Calculated properties

At the r2SCAN+U level, SrMnF5 (space group C2/c) shows a magnetic moment of 0.00 μB per atom.